Sn$_4$HfS$_4$Se$_6$ (space group No. 156)
functional: HSE12
calculated smallest direct gap: 1.922 eV
median energy of the optical transitions: 5.806 eV

Cd$_2$HgTe$_3$ (space group No. 44)
functional: HSE06
calculated smallest direct gap: 1.039 eV

C$_4$H$_{20}$B$_4$I$_2$N$_2$O$_6$ (space group No. 2), at a pressure of 3 GPa
functional: r²SCAN+D3(BJ)
calculated smallest direct gap: 3.558 eV

Ga$_2$BaB$_2$Se$_7$ (space group No. 155)
functional: r2SCAN
calculated smallest direct gap: 1.528 eV